{"formula": "Sr₂TiTaO₆", "sg": "P4/mmm, no. 123", "case": "neutral strontium-site vacancy, 30-atom supercell", "xc": "GGA-PBE", "density of states within about 0.4 eV of the Fermi level [states/eV per atom]": 0.139}